monoclinic S4 Ta1 W1 (space group Pm) was studied in r2SCAN+D3(BJ), where its density of electronic states g(E) within roughly 0.2 eV on either side of the Fermi level equals 0.361 states/eV per atom.

hexagonal Al1 Ta1 (space group P-6m2) was studied in GGA-PBE, where its density of electronic states g(E) within roughly 0.2 eV on either side of the Fermi level equals 0.502 states/eV per atom and its average vF equals 5.723 10⁵ m/s.

Within GGA-PBEsol, a (0001) slab of hexagonal Hf3 Sb1 (space group P6₃/mmc) (10.3 Å thick) is found to have a density of electronic states g(E) within roughly 0.2 eV on either side of the Fermi level of 0.751 states/eV per atom.

A (11-20) slab of WC-type NbN (10.3 Å thick) was studied in LDA, where its density of electronic states g(E) within roughly 0.2 eV on either side of the Fermi level equals 0.482 states/eV per atom.